Simulation summary

CsHSe in P4/nmm / hybrid DFT (HSE06) / calculated band gap 3.31 eV
Mo2LiS4F in R3m, No. 160 / hybrid DFT (HSE06) / calculated band gap 1.46 eV
KF2 in I4/mmm, No. 139 / hybrid DFT (HSE06) / calculated band gap 2.70 eV
SnTl2S3 in C2/m, No. 12 / hybrid DFT (HSE06) / calculated band gap 1.40 eV [experiment: band gap 1.44 eV (indirect)]
Be2CO3F2 in Pba2, No. 32, start: r²SCAN / GW (G₀W₀@r2SCAN) / calculated band gap 10.69 eV
OsPa in Pm-3m, No. 221 / DFT (r2SCAN) / calculated band gap 0.00 eV
Cu2Na2PH in Pmmn, No. 59 / hybrid DFT (HSE06) / calculated band gap 1.39 eV
cubic cesium germanium tribromide / hybrid DFT (HSE06) / calculated band gap 0.86 eV